Simulation summary

| formula | space group | system | functional | remark | result |
|---|---|---|---|---|---|
| monoclinic HfO<sub>2</sub> | - | native oxygen interstitial, net spin 1 μB at charge +1 and 0 μB at charge 0 | HISS | one vibration describes it poorly; the host also self-traps holes; such barriers missed their lab check, and real ones can be far lower | classical hole capture barrier at charge 0 from the configuration coordinate diagram 0.02 eV; ΔE<sub>b</sub> for h⁺ capture (Marcus), initial charge state 0 0.02 eV |
| beta-Si<sub>3</sub>N<sub>4</sub> | - | silicon–nitrogen divacancy (V<sub>Si</sub>–V<sub>N</sub>), on the N site with 3 Si neighbours at a mean 1.74 Å, net spin 0 μB at charge -1 and 1 μB at charge -2, in a metastable form at charge -2 | HSE | a lower electronic state was found; one charge is never the lowest (negative U); one vibration describes it poorly; such barriers missed their lab check, and real ones can be far lower | classical e⁻ capture barrier (CCD curve crossing, q<sub>initial</sub> = -1) 0.00 eV; electron capture barrier from Marcus theory (initial charge state -1) 0.01 eV; classical hole capture barrier at charge -2 from the configuration coordinate diagram 0.05 eV; ΔE<sub>b</sub> for h⁺ capture (Marcus), initial charge state -2 0.00 eV |
| InGaZnO<sub>4</sub> | P2/m | vacancy–aluminum defect pair (V<sub>O</sub>–Al<sub>Ga</sub>), with its cations ordered, on the O site with 1 Ga + 3 In neighbours at a mean 2.15 Å, net spin 0 μB at charge +2 and 1 μB at charge +1 | HSE | one charge is never the lowest (negative U); the pair isn't bound at some charges; such barriers missed their lab check, and real ones can be far lower | classical hole capture barrier at charge +1 from the configuration coordinate diagram 0.90 eV |
| wurtzite GaN | P6<sub>3</sub>mc | silicon at the nitrogen position, net spin 1 μB at charge +4 and 0 μB at charge +3, in a metastable form at charge +4 | HISS | it has rearranged away from the named sites; one charge is never the lowest (negative U); the same atoms are lower as another defect; an unsure charge correction; such barriers missed their lab check, and real ones can be far lower | classical e⁻ capture barrier (CCD curve crossing, q<sub>initial</sub> = +4) 2.07 eV; electron capture barrier from Marcus theory (initial charge state +4) 1.88 eV; classical hole capture barrier at charge +3 from the configuration coordinate diagram 0.04 eV; ΔE<sub>b</sub> for h⁺ capture (Marcus), initial charge state +3 0.03 eV |
| 4H-SiC | - | interstitial silver atom, net spin 0 μB at charge +1 and 1 μB at charge 0 | DD-r²SCAN | one charge is never the lowest (negative U); one vibration describes it poorly; from an extrapolated curve; such barriers missed their lab check, and real ones can be far lower | classical e⁻ capture barrier (CCD curve crossing, q<sub>initial</sub> = +1) 0.15 eV; electron capture barrier from Marcus theory (initial charge state +1) 0.01 eV; ΔE<sub>b</sub> for h⁺ capture (Marcus), initial charge state 0 0.34 eV |
| alpha-quartz SiO2 | P3221 | interstitial H next to interstitial O, net spin 0 μB at charge +1 and 1 μB at charge 0, in a metastable form at charge 0 | r²SCAN | a lower electronic state was found; the carrier changes its orbital on the way; one vibration describes it poorly; such barriers missed their lab check, and real ones can be far lower | classical hole capture barrier at charge 0 from the configuration coordinate diagram 0.32 eV |